Computed values

crystal	system	method	remark	Hf 4f7/2 core-level binding energy (CLBE, from the surface's pre-adsorption vacuum level, aligned to one measured peak) [eV]
hydroxylated monoclinic HfO2 (-111) facet with 2.3 terminal OH and 2.3 μ-OH groups per nm²	surface Hf atom (bonded to 5 O, and to C of the adsorbate; 1.8 Å below the adsorbate-free surface's top heavy atom) beside intact adsorbed CH2, coverage 0.76 per nm²	r2SCAN ΔSCF on r2SCAN+rVV10 geometries	its lab check passed, but had no case like this; its calibration, in a metal, may not carry over; at best metastable, as a reacted form is lower; a bond of the surface opens; less sure for a transition metal in a compound	21.06